{"formula": "Ru growth on Ru(0001) by thermal ALD with sequential pulses of Ru(DMPD)(EtCp) (DER) and (CH3)3CNH2", "case": "doses: 10 Pa for 2 s then 100 Pa for 10 s, with 5 s purges, dmpd: 2,4-dimethylpentadienyl", "xc": "a mean-field microkinetic model on rev-vdW-DF2 (worse than guessing on published processes)", "remark": "this model missed its lab check; the model has no sink for the precursor's carbon, so any that stays limits growth; no growth of Ru, with solid C favoured; that may be false, as this functional puts deposition too far uphill", "net per-cycle Ru growth at 100 °C [atoms/nm²]": 0.00, "net per-cycle Ru growth at 200 °C [atoms/nm²]": 0.00, "net per-cycle Ru growth at 300 °C [atoms/nm²]": 0.00, "net per-cycle Ru growth at 400 °C [atoms/nm²]": 0.00}